First-principles data

Within r2SCAN meta-GGA, Al on Ga's site next to interstitial N in wurtzite GaN (P63mc) (charge +2, C1 symmetry, local vibrational mode: the 5th highest of 8, in a phonon gap) (remark: its lab check passed, but had no case like this) is found to have a harmonic vibrational frequency of 469 cm⁻¹ and a harmonic vibrational frequency with the defect's ¹⁴N replaced by ¹⁵N of 466 cm⁻¹.
The band of the antisymmetric deformation of CH3 bonded to Si (4 modes per cell) at the reacting site after the step O-H* + SiMe3(OEt) → O-SiMe2(OEt)* + CH4 on a-SiO2 terminated by OH at an areal density of 4.1 nm⁻² (in-plane cell area of 1.5 nm²) was studied in rev-vdW-DF2 (remark: such values missed their lab check in r2SCAN+rVV10; one small patch, and a learned potential made the glass; the product may have lower forms), where its intensity-weighted band centre (harmonic) equals 1405 cm⁻¹.
Within DFT (PBEsol), the band of the symmetric N-H stretch of NH2 bonded to Hf (2 modes per cell) at the reacting site after the step N-Hf(NH2)(NMe2)2* + NH3 → N-Hf(NH2)2(NMe2)* + HNMe2 (earlier: Hf(NMe2)4 binds at N-H and loses NMe2 as HNMe2, then NH3 replaces the grafted group's NMe2 with NH2, releasing HNMe2) on β-Si3N4(0001) with 6.0 NH2 and 6.0 NH per nm² (1.5 nm² cell) (remark: such values missed their lab check in r2SCAN+rVV10; another conformer than in r2SCAN+rVV10; the product may have lower forms) is found to have an intensity-weighted band centre (harmonic) of 3416 cm⁻¹.
Within rev-vdW-DF2, the band of the wag of NH2 bonded to Mo and N (one mode per cell) at the reacting site after the step N2H4 → NHNH2* + H* (N2H4 dissociates at a bond to H) on pristine Mo(110) slab (in-plane cell area of 1.1 nm²) (remark: such values missed their lab check in r2SCAN+rVV10; the product may have lower forms) is found to have a harmonic frequency of 1045 cm⁻¹.
The band of the O-H stretch of hydrogen-bonded OH bonded to Si (11 modes per cell) at the reacting site before the step O-H* + HfCl4 → O-HfCl3* + HCl on OH-terminated 4H-SiC(0001) (one OH per surface Si atom) (in-plane cell area of 1.0 nm²) was studied in r2SCAN+rVV10 (remark: an idealized termination), where its intensity-weighted band centre (harmonic) equals 3641 cm⁻¹ and its harmonic vibrational frequency upon H-to-D isotopic substitution equals 2651 cm⁻¹.
Within rev-vdW-DF2, the band of the bend of SiH bonded to three Si (2 modes per cell) beside the reacting site before the step Si2H6(g) → SiH3* + SiH3* (at two bonded surface atoms (bare Si and bare Ge)) on otherwise H-covered Si(110) (1.3 nm² cell) is found to have an intensity-weighted band centre (harmonic) of 604 cm⁻¹.
A gain peak (mostly the symmetric C-H stretch of CH3 bonded to Si) in the infrared difference spectrum (after less before, reacting groups only, field normal to the surface, 20 cm-1 line width) of the step O-H* + SiMe3(NMe2) → O-SiMe3* + HNMe2 on amorphous InGaZnO4 with 6.9 OH per nm² (1.2 nm² cell) was studied in r2SCAN+rVV10 (remark: such values missed their lab check in r2SCAN+rVV10; one small patch, and a learned potential made the glass; the product may have lower forms), where its harmonic frequency equals 3009 cm⁻¹.
Within DFT (PBEsol), the band of the O-H stretch of OH bonded to two Al (one mode per cell) at the reacting site after the step O-H* + O-Hf(OH)3* → (O)2Hf(OH)2* + H2O (earlier: HfCl4 binds at O-H and loses Cl as HCl, then H2O replaces the grafted group's Cl with OH, releasing HCl (three times)) on hydroxylated α-Al2O3(0001) (15.3 bridging OH/nm²) (in-plane cell area of 1.4 nm²) (remark: such values missed their lab check in r2SCAN+rVV10; the product may have lower forms) is found to have a harmonic frequency of 3673 cm⁻¹.
The band of the bend of OH bonded to two Hf (the highest in wavenumber of 3 such; one mode per cell) at the reacting site before the step O-H* + SiMe3(NMe2) → O-SiMe3* + HNMe2 on amorphous HfO2 with 6.7 OH per nm² (1.2 nm² cell) was studied in r2SCAN+rVV10 (remark: such values missed their lab check in r2SCAN+rVV10; one small patch, and a learned potential made the glass), where its harmonic frequency equals 919 cm⁻¹ and its harmonic vibrational frequency upon H-to-D isotopic substitution equals 686 cm⁻¹.
Within r2SCAN meta-GGA, Si on Al's site next to Si on Al's site in wurtzite AlN (P63mc) (charge 0, C1 but nearly Cs symmetry, local vibrational mode: the 2nd highest of 2, mostly of atoms other than the defect's Si and Si, in a phonon gap) (remark: its lab check passed, but had no case like this) is found to have a harmonic vibrational frequency of 606 cm⁻¹ and a harmonic frequency with ³⁰Si replacing ²⁸Si at both Si sites of the defect of 605 cm⁻¹.
Within PBEsol at r2SCAN's lattice, the v_Hf-F_O complex in hafnium(IV) silicate (I41/amd) (charge -1, C1 symmetry, local vibrational mode: the highest of 3 found about its light atoms, mainly a stretch of Si-F, in a phonon gap) (remark: its lab check passed, but had no case like this) is found to have a harmonic vibrational frequency of 810 cm⁻¹.
Within r2SCAN+rVV10, the band of the antisymmetric Ga-O stretch of OH bonded to two Ga (mixed with the Ga-O stretch of OH bonded to Ga; 8 modes per cell) on hydroxylated (010) surface of β-Ga2O3 with terminal and bridging OH densities of 5.8 and 5.8 nm⁻² respectively (in-plane cell area of 1.4 nm²) (remark: such values missed their lab check in r2SCAN+rVV10; noisy force constants; less sure, as it couples to atoms that were held) is found to have an intensity-weighted band centre (harmonic) of 591 cm⁻¹ and a harmonic vibrational frequency upon H-to-D isotopic substitution of 569 cm⁻¹.